First-principles data

Calculations on KTiF5 (Immm) (on the lattice of KZrF5) with DFT-r2SCAN (remark: without LO-TO splitting) yield a top optical phonon of 649 cm-1.

With PET-OMat-S (machine-learned potential), we obtain for Mn₃AsTe₄ (I4̄2m) (remark: not the ground state) a bulk modulus of 34 GPa.

Calculations on Bi₂Al₅AsSe₃ (Pmm2) with DFT-HSE06 yield a mean distance from Bi to its 4 nearest neighbours of 2.691 Å.

With BEEF-vdW, we obtain for InAg₅Ca (I4̄m2) a volume of 21.7 Å³/atom.

With PET-OMAD-S (machine-learned potential), we obtain for Pd₂ZrSr (P4/mmm) (biaxial ε_∥ = -1%, (001) plane) a volume of 21.0 Å³/atom.

Calculations on Ga₅P₄As (Imm2) with PET-OMat-S+D3(BJ) (machine-learned potential) yield a shear modulus (Hill average) of 48.10 GPa, a Young's modulus (Hill average) of 119.7 GPa, a Poisson's ratio (Hill average) of 0.244, a Vickers hardness (empirical estimate) of 7.264 GPa, a longitudinal speed of sound in a polycrystal of 5.687 km/s and a transverse speed of sound in a polycrystal of 3.309 km/s.

With r²SCAN+SOC, we obtain for V₃Te (Pm3̄m) an energy of formation of 0.01 eV/atom.

Calculations on AlAg₂Lu₃ (P3̄m1) with DFT-r2SCAN yield a density of states within about 0.2 eV of the Fermi level of 0.587 states/eV per atom, a Drude plasma energy (mean over directions) of 4.190 eV, a Drude plasma energy (in the basal plane) of 4.399 eV, a Drude plasma energy (along c) of 3.736 eV, a resistivity times mean free path, ρλ (mean over directions) of 14.14 10⁻¹⁶ Ω m² and a resistivity times mean free path, ρλ (in the basal plane) of 12.94 10⁻¹⁶ Ω m².

With DFT-PBEsol, we obtain for GaZn₂AgO₄ (I4̄2m) a volume of 12.5 Å³/atom.

Calculations on Zn₄BeS₃Te₂ (R3m) with N12-SX yield a calculated smallest direct gap of 1.498 eV.

With DFT-PBEsol, we obtain for Na₂K₄AsP (P6̄m2) an elastic Debye temperature of 245.1 K.

Calculations on aluminium oxide (R3m) (+3% equibiaxial strain in (0001), other strain components zero) with rigid-ion Morse (force field) yield an energy relative to the unstrained cell of 29.33 meV/atom and a mean in-plane stress, positive in tension of 16.57 GPa.